HSEsol+SOC predicts that chalcopyrite ZnGeP2 (I-42d) (+0.5% biaxial strain in the (110) plane) has a minimum optical phonon frequency ω_min at the Γ point (imaginary modes negative) of 100.6 cm^-1. SevenNet-l3i5 (machine-learned potential) predicts that Cu3AsTe2Se2 (C2) (+2% uniaxial strain along [001]) has a minimum optical phonon frequency ω_min at the Γ point (imaginary modes negative) of 45.39 cm^-1. PET-OMat-S (machine-learned potential) gives Ta2NbMo3C3 (P3m1) a minimum optical phonon frequency ω_min at the Γ point (imaginary modes negative) of 50.42 cm^-1. HSE06 predicts that CuAuCdGeS3Te (P1) has a minimum optical phonon frequency ω_min at the Γ point (imaginary modes negative) of 24.18 cm^-1.